Simulation summary

monoclinic HfO2 (space group P21/c), Au on Hf's site, net spin 1 μB at charge -4 and 0 μB at charge -5 / DD-r2SCAN (remark: it has rearranged away from the named sites; one charge is never the lowest (negative U); an unsure charge correction; such barriers missed their lab check, and real ones can be far lower) / classical electron capture barrier at charge -4 from the configuration coordinate diagram: 0.03 eV / nonradiative electron capture barrier in the Marcus approximation, charge state -4 before capture: 0.05 eV